In1 O4 Tl1 Zn1 (R3m) by GGA-PBE -> incompressibility 122 GPa